Calculated properties

Compound & Space group & System & Theory & Remark & Result \\
\hline
Ba3Mg3In2Ga & P-62m, hexagonal & biaxial ε∥ = +1%, (11-20) plane & HSE03 & - & density of states within about 0.2 eV of the Fermi energy 0.833 states/eV per atom; strain energy 0.741 meV per atom; average of the two in-plane principal stresses (tension taken as positive) 0.418 GPa \\
ScPt5As & P4/mmm, tetragonal & - & rMS-RPBEl & - & formation energy -0.78 eV per atom \\
Ru4Co2PtNi & Amm2, orthorhombic & - & r2SCAN+rVV10 & doubtful: it includes the strain energy of another functional's geometry & formation energy 0.13 eV per atom \\
CoCuNi4Al8 & P2/m, monoclinic & - & GGA-PBEsol & - & average volume per atom 13.0 Å³ per atom \\